Q: What does DFT-LDA give for the (10-11) surface of Ba2Au3 (R-3m) (12.2 Å film)?
A: The density of states within about 0.2 eV of the Fermi energy is 0.592 states/eV per atom.

Q: What does HSE give for Mg5Se4Te (I-4m2)?
A: The computed direct band gap is 2.950 eV.

Task: estimate the r²SCAN result for a neutral Li interstitial in Li2ReO3 (R-3c) (48-atom cell) (remark: doubtful).
Answer: density of states within about 0.4 eV of the Fermi energy 0.137 states/eV per atom, spin polarization near the Fermi level -60.13 %, total magnetization of the cell 17 μB and largest atomic spin magnetic moment 1.680 μB

Task: estimate the BEEF-vdW result for the (110) surface plane of PtMoHf2Si2 (Pmn21) (9.7 Å thick film).
Answer: density of states within about 0.2 eV of the Fermi energy 0.760 states/eV per atom

Q: What does r²SCAN give for a Si dopant on a B site in a sheet of UB2O6 (substitution level 1/6) (remark: doubtful: the cell isn't fully relaxed)?
A: The workfunction is 5.23 eV.

Task: estimate the GGA-PBEsol result for a Nb dopant on a Mn site in Sn2Mn (I4/mcm) (substitution level 1/8).
Answer: density of states within about 0.4 eV of the Fermi energy 0.610 states/eV per atom, spin polarization near the Fermi level -20.45 %, total magnetization of the cell 14.2 μB and largest atomic spin magnetic moment 2.645 μB

Task: estimate the Stillinger-Weber (force field) result for CdZn3Se2Te2 (Cm).
Answer: V/N 26.8 A^3/atom

Task: estimate the r²SCAN result for CaSrBa2O4 (P4/mmm).
Answer: bulk modulus B 86 GPa